DFT results

We ran HSE06 hybrid DFT on Ga₂AlBP₄ (space group R3m) (fixed Ga₂AlBAs₄ cell) and found that its calculated lowest direct bandgap is 1.347 eV.

When MgHgZn2S4 (space group R3m) (+2.4% biaxial strain in the (0001) plane, other dimensions held) is calculated with HSE06 hybrid DFT, the calculated lowest direct bandgap is 1.860 eV, the strain energy Es is 11.31 meV per atom and the half-trace of the in-plane stress tensor (compression negative) is 3.255 GPa.

When NaAcSeTe (space group R3m) is calculated with HSE03, the calculated lowest direct bandgap is 3.027 eV.

We ran DSH on Lu₂YBiO₆ (space group R3) and found that its calculated lowest direct bandgap is 5.055 eV.

When CaTi₂S₅ (space group C2) is calculated with HSE06 hybrid DFT, the calculated lowest direct bandgap is 1.518 eV and the mh* (harmonic average over directions) is 1.700 m₀.

We ran DD-RSH-CAM on RbHBrI (space group Pm) and found that its calculated lowest direct bandgap is 6.703 eV.

We ran HSE06 hybrid DFT on BeZnSe2 (space group P-4m2) and found that its calculated lowest direct bandgap is 3.521 eV.

We ran RS-DDH on Cs₂KAlCl₆ (space group Fm3̄m) and found that its calculated lowest direct bandgap is 7.879 eV.

We ran HSE06 hybrid DFT on ZnAl6SiN8 (space group P-42m) (on the lattice of ZnGa6SiN8) and found that its calculated lowest direct bandgap is 3.990 eV.

We ran DFT (PBEsol) on CsKCd₂SPo₂ (space group Cm) (+3.6% biaxial strain parallel to (001), zero out-of-plane strain) and found that its calculated lowest direct bandgap is 0.906 eV.

We ran HSE06 hybrid DFT on wurtzite CdS (space group P6₃mc) ([0001] axis strained uniaxially by -2%) and found that its calculated lowest direct bandgap is 2.235 eV. In experiments on unstrained CdS (P63mc), the band gap is 2.4 eV (bulk).

When Na₂LiAlI₄ (space group I4/mmm) is calculated with HSE06 hybrid DFT, the calculated lowest direct bandgap is 1.682 eV.

We ran HSE06 hybrid DFT on FrBe₂BO₃F₂ (space group R32) (ε_biax = +2% in the (0001) plane) and found that its calculated lowest direct bandgap is 7.418 eV.

We ran HSE06+D3(BJ) on 3R-MoS2 (space group R3m) (-1.6% biaxial strain in the (0001) plane) and found that its calculated lowest direct bandgap is 2.429 eV.

When LiTaOsSi (space group F4̄3m) is calculated with mBEEF, the calculated lowest direct bandgap is 1.815 eV.

We ran PBE0 on CaS3 (space group Aea2) (-2.25% biaxial strain in the (001) plane) and found that its calculated lowest direct bandgap is 2.642 eV.

When GeAsSe (space group Pnna) is calculated with RS-DDH, the calculated lowest direct bandgap is 2.265 eV.

We ran HSE06 hybrid DFT on Ba3In2O6 (space group I4/mmm) (+2% uniaxial strain along [110], other dimensions held) and found that its calculated lowest direct bandgap is 2.691 eV.

We ran r²SCAN50 on Rb4CsH5 (space group R-3m) and found that its calculated lowest direct bandgap is 6.102 eV.

When MgCd₂HgTe₄ (space group Amm2) is calculated with HSE03, the calculated lowest direct bandgap is 1.030 eV.

We ran GW (G0W0@HSE06) on K₆OTe₂ (space group Fm3̄m) and found that its calculated lowest direct bandgap is 2.899 eV.

When TeAsBr (space group P6₃mc) is calculated with DD-r²SCANH, the calculated lowest direct bandgap is 1.585 eV.

We ran GW (G0W0@HSE06) on Mg2GaBiO6 (space group R3) (-1.5% biaxial strain in the (10-10) plane) and found that its calculated lowest direct bandgap is 3.698 eV.

We ran evGW0@PBEsol on Si2ClF5 (space group I4mm) and found that its calculated lowest direct bandgap is 7.926 eV.

When YSH (space group P63/mmc) is calculated with rev-vdW-DF2+U, the calculated lowest direct bandgap is 1.979 eV.

We ran GW (G0W0@r²SCAN) on InVO₄ (space group Cmcm) ([010]–[001] shear strain: +0.75%) and found that its calculated lowest direct bandgap is 5.483 eV.

When In3GaS4 (space group R3m) (on the lattice of In3GaSe4) is calculated with RS-DDH, the calculated lowest direct bandgap is 1.515 eV.

When Sc₂AlN₃ (space group P3̄m1) is calculated with AK13, the calculated lowest direct bandgap is 2.454 eV.

When PbSe (space group R3m) is calculated with HSE06 hybrid DFT, the calculated lowest direct bandgap is 2.194 eV. When PbSe (rocksalt, Fm-3m) is measured, the smallest direct gap is 0.29 eV (300 K).

We ran HSE06 hybrid DFT on Ca₂GeTe₂F₂ (space group P4̄m2) and found that its calculated lowest direct bandgap is 2.084 eV.

We ran r²SCAN+rVV10 on MgHgS2 (space group P3m1) and found that its calculated lowest direct bandgap is 0.906 eV.

When GeSi3 (space group R-3) (+1% uniaxial strain along [0001]) is calculated with HSE06 hybrid DFT (remark: doubtful), the calculated lowest direct bandgap is 0.225 eV.